Simulation summary

amorphous phase of In-Ga-Zn-O with 5:1:6 cation stoichiometry, O atom (neighbours Zn at 1.93 Å (which has 3 O), Zn at 2.03 Å (4 O), In at 2.06 Å (4 O), Zn at 2.15 Å (4 O); 2.59 Å from the defect) at interstitial H (charge -1; as H on metal; nearest metals Zn at 1.7 Å, Zn at 1.7 Å, Zn at 1.8 Å, In at 2.9 Å and Zn at 3.3 Å); LAK ΔSCF on r²SCAN geometries (remark: not checked against measurements; a learned potential made the glass; usually not the lowest form at this charge; includes a lasting rearrangement of the glass; without the cell's charged background, about 0.2 eV higher per unit of positive charge); core-level O 1s binding-energy shift (relative to its element's mean in the defect-free film): 0.19 eV
amorphous Hf0.5Zr0.5O2 film on amorphous SiO2, O atom (bonded to 3 Zr at 2.04 to 2.12 Å; 1.6 Å into the amorphous Hf0.5Zr0.5O2 from the interface) in a stack; HSE06 ΔSCF (remark: atoms' shifts narrowly missed their lab check; one small model of the interface); core-level O 1s binding-energy shift (relative to the mean line inside the amorphous Hf0.5Zr0.5O2): 0.49 eV
am-InGaZnO4, O atom (of a hydroxyl; neighbours In at 2.15 Å (which has 6 O), Zn at 2.25 Å (5 O), In at 2.31 Å (6 O); H at 0.975 Å; 0.97 Å from the defect) at interstitial H (charge -1; as a hydroxyl; nearest metals Ga at 2.7 Å, In at 2.8 Å, In at 2.8 Å, Zn at 2.9 Å and In at 2.9 Å); r²SCAN ΔSCF (remark: a learned potential made the glass; it may ionize in a larger cell; metals trap two of the electrons, and in HSE06 such forms are almost never as stable as charge +1; without the cell's charged background, about 0.2 eV higher per unit of positive charge); core-level O 1s binding-energy shift (relative to its element's mean in the defect-free film): 0.75 eV
α-quartz silica (P3_221), defect pair of Si-site C and a Na interstitial defect, charge +1, atom: O with 1 C at 1.42 Å, 1 Si at 1.67 Å and 1 Na at 2.25 Å, 1.4 Å from the defect; r²SCAN ΔSCF (remark: such values missed their lab check); core-level O 1s binding-energy shift (relative to the perfect crystal): 1.48 eV; initial-state part of the O 1s shift (relative to the perfect crystal): 1.69 eV; final-state (screening) part of the O 1s shift (relative to the perfect crystal): -0.21 eV
cubic gallium arsenide, O interstitial defect, charge 0, atom: O with 1 As at 1.76 Å and 1 Ga at 1.83 Å, part of the defect; HSE06 ΔSCF on r²SCAN geometries (remark: such values missed their lab check; one k-point can split like atoms by about 0.3 eV); core-level O 1s binding-energy shift (relative to O on As's site at charge +1): -1.08 eV
monoclinic HfO2 (P21/c), Al on Hf's site next to Sn on Hf's site, charge -1, atom: O with 1 Al at 1.92 Å, 1 Sn at 2.07 Å and 1 Hf at 2.14 Å, 1.9 Å from the defect; r²SCAN ΔSCF (remark: such values missed their lab check); core-level O 1s binding-energy shift (relative to the same site in the perfect crystal): -0.31 eV; core-level O 1s binding-energy shift (relative to the mean over O's sites in the perfect crystal): -0.55 eV; initial-state part of the O 1s shift (relative to the same site in the perfect crystal): -0.32 eV; final-state (screening) part of the O 1s shift (relative to the same site in the perfect crystal): 0.01 eV
clean Ge(100)-p(2×2) with buckled dimers, O atom (in ClMoO2; bonded to Mo, and to Ge of the surface) of the adsorbed product of the step MoO2Cl2 → MoO2Cl* + Cl*, at a coverage of 0.78/nm²; PBEsol ΔSCF on r²SCAN+rVV10 geometries (remark: not checked against measurements; the product may have lower forms; less sure, as electrons probably drifted into a level that the hole pulls down); core-level O 1s binding-energy shift (relative to O bonded to Mo in gaseous MoO2Cl2): -3.25 eV
amorphous phase of In-Ga-Zn-O with 1:4:1 cation stoichiometry, O atom (neighbours Ga at 1.89 Å (which has 4 O), Ga at 1.91 Å (5 O), Ga at 2.03 Å (4 O); 2.38 Å from the defect) at interstitial H (charge -1; as H on metal; nearest metals Zn at 1.6 Å, Ga at 1.8 Å, Ga at 2.7 Å, Ga at 3.4 Å and Ga at 3.4 Å); HSE06 ΔSCF on r²SCAN geometries (remark: not checked against measurements; a learned potential made the glass; usually not the lowest form at this charge; without the cell's charged background, about 0.2 eV higher per unit of positive charge); core-level O 1s binding-energy shift (relative to its element's mean in the defect-free film): 0.29 eV
amorphous In-Ga-O with In:Ga = 1:2, O atom (of a hydroxyl; neighbours Ga at 1.87 Å (which has 5 O), In at 2.18 Å (6 O); H at 0.984 Å; 0.98 Å from the defect) at interstitial H (charge +1; as a hydroxyl; nearest metals Ga at 2.5 Å, Ga at 2.6 Å, In at 2.7 Å, Ga at 2.7 Å and In at 2.9 Å); r²SCAN ΔSCF (remark: a learned potential made the glass; includes a lasting rearrangement of the glass; without the cell's charged background, about 0.2 eV higher per unit of positive charge); core-level O 1s binding-energy shift (relative to its element's mean in the defect-free film): 1.12 eV
amorphous phase of In-Ga-Zn-O with 3:1:1 cation stoichiometry, O atom (neighbours In at 2.14 Å (which has 6 O), In at 2.19 Å (6 O), In at 2.21 Å (6 O), In at 2.35 Å (5 O); 3.03 Å from the defect) at interstitial H (charge -1; as H on metal; nearest metals In at 1.7 Å, In at 2.1 Å, In at 3.1 Å, In at 3.5 Å and Ga at 4.0 Å); LAK ΔSCF on r²SCAN geometries (remark: not checked against measurements; a learned potential made the glass; usually not the lowest form at this charge; includes a lasting rearrangement of the glass; without the cell's charged background, about 0.2 eV higher per unit of positive charge); core-level O 1s binding-energy shift (relative to its element's mean in the defect-free film): -0.64 eV
clean Co(0001) surface, O atom (bonded to H and C, and to Co of the surface) of intact adsorbed iPrOH, at a coverage of 1.19/nm²; RPBE ΔSCF on r²SCAN+rVV10 geometries (remark: not checked against measurements; the hole is probably overscreened in this small cell); core-level O 1s binding-energy shift (relative to O bonded to H and C in gaseous iPrOH, after adding the adsorbate-free surface's work function): -0.92 eV
amorphous In-Zn oxide (In:Zn = 1:2), O atom (of a hydroxyl; neighbours Zn at 1.90 Å (which has 4 O), Zn at 2.05 Å (4 O); H at 1.007 Å; 1.01 Å from the defect) at interstitial H (charge -1; as a hydroxyl; nearest metals Zn at 2.3 Å, Zn at 2.4 Å, Zn at 2.5 Å, In at 2.8 Å and Zn at 3.0 Å); LAK ΔSCF on r²SCAN geometries (remark: a learned potential made the glass; metals trap two of the electrons, and in HSE06 such forms are almost never as stable as charge +1; without the cell's charged background, about 0.2 eV higher per unit of positive charge); core-level O 1s binding-energy shift (relative to its element's mean in the defect-free film): 0.77 eV
orthorhombic HfO2(100) on amorphous SiO2, O atom (bonded to 3 Hf at 2.04 to 2.12 Å; 5.7 Å into the orthorhombic HfO2 from the interface) in a stack; PBEsol ΔSCF on HSE06 geometries (remark: atoms' shifts narrowly missed their lab check; one small model of the interface); core-level O 1s binding-energy shift (relative to the mean line inside the orthorhombic HfO2): -0.08 eV; initial-state part of the O 1s shift (relative to the mean line inside the orthorhombic HfO2): -0.07 eV; final-state (screening) part of the O 1s shift (relative to the mean line inside the orthorhombic HfO2): -0.01 eV
pristine bixbyite-type In2O3(111), O atom (in C5H7O2; bonded to C, and to In of the surface; one of 2 alike) of reacted acetylacetone (enol) (split into C5H7O2 (on In) and H (on O)), at a coverage of 0.56/nm²; HSE06 ΔSCF on r²SCAN+rVV10 geometries (remark: not checked against measurements; other products may be lower); core-level O 1s binding-energy shift (relative to O bonded to C in gaseous Hacac): -0.50 eV
bare Rh(111), O atom (in CO; bonded to C) of the adsorbed product of the step Ru(dmbd)(CO)3 → Ru(dmbd)(CO)2* + CO* (dmbd = 2,3-dimethylbutadiene), coverage 1.01 per nm²; r²SCAN ΔSCF on r²SCAN+rVV10 geometries (remark: not checked against measurements; the product may have lower forms); core-level O 1s binding-energy shift (relative to O bonded to C in gaseous Ru(dmbd)(CO)3, after adding the adsorbate-free surface's work function): -3.64 eV; initial-state part of the O 1s shift (relative to O bonded to C in gaseous Ru(dmbd)(CO)3, after adding the adsorbate-free surface's work function): -0.63 eV; final-state (screening) part of the O 1s shift (relative to O bonded to C in gaseous Ru(dmbd)(CO)3, after adding the adsorbate-free surface's work function): -3.01 eV
amorphous phase of In-Ga-Zn-O with 3:1:2 cation stoichiometry, O atom (neighbours Ga at 1.85 Å (which has 4 O), In at 2.08 Å (5 O), In at 2.10 Å (6 O); 2.51 Å from the defect) at interstitial H (charge -1; as H on metal; nearest metals In at 1.8 Å, In at 2.1 Å, Zn at 2.6 Å, Ga at 3.1 Å and In at 3.2 Å); LAK ΔSCF on r²SCAN geometries (remark: not checked against measurements; a learned potential made the glass; usually not the lowest form at this charge; without the cell's charged background, about 0.2 eV higher per unit of positive charge); core-level O 1s binding-energy shift (relative to its element's mean in the defect-free film): -0.24 eV